Computed values

Q: What does rev-vdW-DF2 give for the Sc_Ni substitutional defect 0.7 Å beneath the Ni-terminated (100) surface of δ-Ni₂Si (Sc relaxes to an off-site position, axes chosen so that b < a < c) (remark: this method missed its lab check on pure metals; run without spin, though it may be magnetic; reference state: a whole plane shifted sideways, so it may depend on the slab's size)?
A: The segregation energy (from the like site 3.8 Å deep, negative if this site is favored) is -0.92 eV.

Q: What does RPBE on r2SCAN geometries give for S on Ru's site at the coherent twin boundary on (111) in Ru (Fm-3m) (remark: not checked against measurements; the reference site may not be converged; a lower structure may be missing)?
A: The segregation energy (on the site nearest the fault plane, negative if bound) is 0.237 eV and the segregation energy (on the lowest site near the fault, negative if bound) is -0.073 eV.

Q: What does PBEsol on r2SCAN geometries give for Se substituting for S at an intrinsic stacking fault (ISF) on (111) in ZnS (F-43m, No. 216) (net charge 0 e) (remark: not checked against measurements)?
A: The segregation energy (on the site nearest the fault plane, negative if bound) is -0.003 eV.

Task: estimate the BEEF-vdW on rescaled rev-vdW-DF2 geometries result for Rh in place of one Si atom in the top plane of the Si-terminated IrSi(011) surface (axes b < a < c) (remark: the same calculation in rev-vdW-DF2 missed its lab check on pure metals; reference state: a whole plane shifted sideways, so it may depend on the slab's size).
Answer: segregation energy (from the like site 4.5 Å deep, negative if this site is favored) -1.03 eV